Simulation summary

With r²SCAN+rVV10, we obtain for δ-germanium disulfide an elastic tensor component C11 of 36.9 GPa, an elastic tensor component C12 of -3.5 GPa, an elastic tensor component C13 of 19.1 GPa, an elastic tensor component C33 of 36.1 GPa, an elastic tensor component C44 of 22.2 GPa and an elastic tensor component C66 of 8.8 GPa.
Calculations on diniobium nitride (Nb2N) [Pnnm, orthorhombic] with r2SCAN meta-GGA yield a partial DOS of Nb 4d states at EF per eV and Nb atom of 0.60 and a partial DOS of N 2p states at EF per eV and N atom of 0.082.
With r2SCAN meta-GGA, we obtain for La2Pd4AlSi3 [P-4m2] a partial DOS of La 5d states at EF per eV and La atom of 0.83, a partial DOS of La 4f states at EF per eV and La atom of 0.074, a partial DOS of Pd 4d states at EF per eV and Pd atom of 0.28, a partial DOS of Al 3p states at EF per eV and Al atom of 0.58 and a partial DOS of Si 3p states at EF per eV and Si atom of 0.52.
Calculations on BaMnS3 [C2/c, monoclinic] with r2SCAN meta-GGA yield a theoretical density of 4.27 g/cc.